compound & space group & system & method & CBM depth below vacuum [eV] \\
\hline
AgTeI & C2/m & (100) facet, 10.9 Å thick film & GGA-PBEsol & 4.85 \\